Within DFT (r2SCAN), Zn2V2O7 (zinc pyrovanadate) (No. 2) is found to have an elastic constant (C45) of 1.8 GPa, an elastic constant (C46) of -1.8 GPa and an elastic constant (C56) of 2.2 GPa.
Within DFT (r2SCAN), Sr2Pd3AgZn4 (No. 115) is found to have an elastic constant (C11) of 107 GPa, an elastic constant (C12) of 42.3 GPa, an elastic constant (C13) of 73.5 GPa, an elastic constant (C33) of 99.6 GPa, an elastic constant (C44) of 25.8 GPa and an elastic constant (C66) of 10.3 GPa.